First-principles data

r²SCAN predicts that trigonal Cs2NaRhH6 (P-3m1, no. 164) has a computed band gap Eg of 3.27 eV.
r2SCAN+rVV10 predicts that monoclinic SrIn3Bi2 (C2/m, no. 12) has a computed band gap Eg of 0.00 eV.
HSE06 gives NaTlTiCl6 (P312) a computed band gap Eg of 2.45 eV.
HSE06 gives orthorhombic Cs2Ni2PdS4 (Fmmm, no. 69) a computed band gap Eg of 2.29 eV.
r²SCAN gives LaNiIn (P-62m) a computed band gap Eg of 0.00 eV.
HSE06 predicts that triclinic C13H10ClFO3S2 (P-1, no. 2) has a computed band gap Eg of 3.37 eV.
r2SCAN+rVV10 predicts that monoclinic C3H3NO2S2 (P2_1/c, no. 14) has a computed band gap Eg of 2.36 eV.
r²SCAN gives orthorhombic CaMg2Pt (Cmcm, no. 63) a computed band gap Eg of 0.00 eV.
HSE06 gives Sr2EuReO6 (C2/m) a computed band gap Eg of 0.32 eV.
HSE06 gives monoclinic C16H16Au2Cl4CuN10 (C2/m, no. 12) a computed band gap Eg of 4.00 eV.
r²SCAN gives tetragonal PdCuZn (I4mm, no. 107) a computed band gap Eg of 0.00 eV.
HSE06 predicts that HfTiCo2Sb2 (Pm) has a computed band gap Eg of 1.42 eV.
HSE06 gives hexagonal Ba5Nb3O3F20 (P6_3/m, no. 176) a computed band gap Eg of 2.96 eV.
HSE06 predicts that monoclinic BPN3H9 (P2_1/c, no. 14) has a computed band gap Eg of 6.62 eV.
HSE06 predicts that monoclinic BaPdBr5 (C2/c, no. 15) has a computed band gap Eg of 0.00 eV.
HSE06 gives monoclinic Zr2CoRhSb2 (Pm, no. 6) a computed band gap Eg of 1.24 eV.